Computed values

When ordered Zr0.2Ti0.8C (R-3m, rhombohedral) is calculated with DFT-r2SCAN, the shear modulus G is 183 GPa and the E-modulus is 442 GPa.
When the (310) surface of CaWO4 (I41/amd) is calculated with DFT-r2SCAN, the surface formation energy is 0.53 J m⁻².
We ran DFT-HSE06 on Ca6N3IBr2 (P-3m1, trigonal) and found that its calculated electronic band gap is 3.40 eV.
When CuAu3Ga2Al2Te8 (P-4) is calculated with DFT-HSE06, the crystallographic density D_x is 6.59 g/cm^3 and the decomposition energy (negative if stable) is 18 meV/atom.